Calculated properties

RhZn in Pm-3m | PBEsol + Boltzmann transport (remark: the same calculation in r2SCAN missed its lab check) | λ_mfp at 295 K, from ρλ/ρe-ph: 14.3 nm | current-weighted average mean free path of electrons at 295 K: 16.6 nm
φ-AgIn₂ | r2SCAN + Boltzmann transport (remark: this method missed its lab check) | electron mean free path λ along a at 295 K, from the ρλ product and the phonon-limited resistivity: 7.63 nm | EMFP at 295 K, ∥ c (ρλ product / phonon-limited resistivity): 7.04 nm | current-weighted electron MFP along a at 295 K: 8.30 nm | electron mean free path along [001], weighted by contribution to the current, at 295 K: 7.98 nm
NiAs-type IrSn in P6₃/mmc, No. 194 | r2SCAN + Boltzmann transport (remark: this method missed its lab check) | electron mean free path λ along a at 295 K, from the ρλ product and the phonon-limited resistivity: 12.7 nm | EMFP at 295 K, ∥ c (ρλ product / phonon-limited resistivity): 8.51 nm | current-weighted electron MFP along a at 295 K: 13.4 nm | electron mean free path along [001], weighted by contribution to the current, at 295 K: 10.6 nm
D022 Al₃Hf in I4/mmm, No. 139, D022 structure | PBEsol + Boltzmann transport (remark: the same calculation in r2SCAN missed its lab check) | electron mean free path λ along a at 295 K, from the ρλ product and the phonon-limited resistivity: 15.6 nm | EMFP at 295 K, ∥ c (ρλ product / phonon-limited resistivity): 15.6 nm | current-weighted electron MFP along a at 295 K: 16.8 nm | electron mean free path along [001], weighted by contribution to the current, at 295 K: 16.2 nm
Ta₂Si in I4/mcm, No. 140 | PBEsol + Boltzmann transport (remark: the same calculation in r2SCAN missed its lab check) | electron mean free path λ along a at 295 K, from the ρλ product and the phonon-limited resistivity: 4.34 nm | EMFP at 295 K, ∥ c (ρλ product / phonon-limited resistivity): 5.21 nm | current-weighted electron MFP along a at 295 K: 4.93 nm | electron mean free path along [001], weighted by contribution to the current, at 295 K: 6.03 nm
Pd2B in Pnnm | PBEsol + Boltzmann transport (remark: the same calculation in r2SCAN missed its lab check) | electron mean free path λ along a at 295 K, from the ρλ product and the phonon-limited resistivity: 12.8 nm | phonon-limited electron mean free path at 295 K along the b axis, calculated as ρλ divided by the phonon-limited resistivity: 10.3 nm | EMFP at 295 K, ∥ c (ρλ product / phonon-limited resistivity): 9.95 nm | current-weighted electron MFP along a at 295 K: 13.7 nm | current-weighted average electronic mean free path in the b direction at 295 K: 11.2 nm | electron mean free path along [001], weighted by contribution to the current, at 295 K: 11.1 nm
LuNi₄B in P6/mmm, No. 191 | PBEsol + Boltzmann transport (remark: the same calculation in r2SCAN missed its lab check) | electron mean free path λ along a at 295 K, from the ρλ product and the phonon-limited resistivity: 8.32 nm | EMFP at 295 K, ∥ c (ρλ product / phonon-limited resistivity): 9.01 nm | current-weighted electron MFP along a at 295 K: 9.74 nm | electron mean free path along [001], weighted by contribution to the current, at 295 K: 9.77 nm
LiPt in P-6m2 | r2SCAN with spin–orbit coupling + Boltzmann transport (remark: the same calculation in r2SCAN missed its lab check) | electron mean free path λ along a at 295 K, from the ρλ product and the phonon-limited resistivity: 18.5 nm | EMFP at 295 K, ∥ c (ρλ product / phonon-limited resistivity): 26.0 nm | current-weighted electron MFP along a at 295 K: 19.8 nm | electron mean free path along [001], weighted by contribution to the current, at 295 K: 26.4 nm
beta-WB in Cmcm, No. 63 | r2SCAN with spin–orbit coupling + Boltzmann transport (remark: the same calculation in r2SCAN missed its lab check) | electron mean free path λ along a at 295 K, from the ρλ product and the phonon-limited resistivity: 5.00 nm | phonon-limited electron mean free path at 295 K along the b axis, calculated as ρλ divided by the phonon-limited resistivity: 5.80 nm | EMFP at 295 K, ∥ c (ρλ product / phonon-limited resistivity): 4.68 nm | current-weighted electron MFP along a at 295 K: 5.55 nm | current-weighted average electronic mean free path in the b direction at 295 K: 6.52 nm | electron mean free path along [001], weighted by contribution to the current, at 295 K: 5.51 nm
MgIn in P4/mmm | PBEsol + Boltzmann transport (remark: the same calculation in r2SCAN missed its lab check) | electron mean free path λ along a at 295 K, from the ρλ product and the phonon-limited resistivity: 15.5 nm | EMFP at 295 K, ∥ c (ρλ product / phonon-limited resistivity): 14.1 nm | current-weighted electron MFP along a at 295 K: 16.2 nm | electron mean free path along [001], weighted by contribution to the current, at 295 K: 14.9 nm
Ni2ScAl in Fm-3m | RPBE + Boltzmann transport (remark: the same calculation in r2SCAN missed its lab check) | λ_mfp at 295 K, from ρλ/ρe-ph: 6.48 nm | current-weighted average mean free path of electrons at 295 K: 6.99 nm
hexagonal NbB₂ | r2SCAN + Boltzmann transport (remark: this method missed its lab check) | electron mean free path λ along a at 295 K, from the ρλ product and the phonon-limited resistivity: 6.22 nm | EMFP at 295 K, ∥ c (ρλ product / phonon-limited resistivity): 6.05 nm | current-weighted electron MFP along a at 295 K: 6.84 nm | electron mean free path along [001], weighted by contribution to the current, at 295 K: 6.71 nm
NiAs-type NiBi in P63/mmc | r2SCAN + Boltzmann transport (remark: this method missed its lab check) | electron mean free path λ along a at 295 K, from the ρλ product and the phonon-limited resistivity: 9.11 nm | EMFP at 295 K, ∥ c (ρλ product / phonon-limited resistivity): 8.40 nm | current-weighted electron MFP along a at 295 K: 10.1 nm | electron mean free path along [001], weighted by contribution to the current, at 295 K: 10.1 nm
Ta in Im-3m | RPBE + Boltzmann transport (remark: the mean free path is too short for Boltzmann transport to be reliable) | λ_mfp at 295 K, from ρλ/ρe-ph: 3.14 nm | current-weighted average mean free path of electrons at 295 K: 3.51 nm
Rh₂Si in Pnma, No. 62 | RPBE + Boltzmann transport (remark: the same calculation in r2SCAN missed its lab check; the mean free path is too short for Boltzmann transport to be reliable) | electron mean free path λ along a at 295 K, from the ρλ product and the phonon-limited resistivity: 2.37 nm | phonon-limited electron mean free path at 295 K along the b axis, calculated as ρλ divided by the phonon-limited resistivity: 2.31 nm | EMFP at 295 K, ∥ c (ρλ product / phonon-limited resistivity): 2.49 nm | current-weighted electron MFP along a at 295 K: 2.88 nm | current-weighted average electronic mean free path in the b direction at 295 K: 2.89 nm | electron mean free path along [001], weighted by contribution to the current, at 295 K: 2.95 nm
AlB2-type TaB₂ in P6/mmm, No. 191 | PBEsol + Boltzmann transport (remark: the same calculation in r2SCAN missed its lab check) | electron mean free path λ along a at 295 K, from the ρλ product and the phonon-limited resistivity: 6.24 nm | EMFP at 295 K, ∥ c (ρλ product / phonon-limited resistivity): 6.14 nm | current-weighted electron MFP along a at 295 K: 6.88 nm | electron mean free path along [001], weighted by contribution to the current, at 295 K: 6.80 nm